Calculated properties

## Ne [P63/mmc], at 8 GPa
rVV10 results
cell volume per atom: 11.6 Å^3/atom